1. tetragonal AgCuAl2Te4 in I-4, ε_biax = +3% in the (100) plane, all other strains zero: optB88-vdW computed smallest direct gap 0.730 eV
2. trigonal HgMg5S3Se3 in P3m1: PBE0 volume 24.9 Å³/atom
3. tetragonal ordered Cs0.5Na0.5Cl in P4/nmm: DFT-LDA volume 29.8 Å³/atom
4. orthorhombic NbNiSi in Imma: SevenNet-l3i5 (machine-learned potential) (remark: without LO-TO splitting) highest zone-center phonon frequency 483 cm-1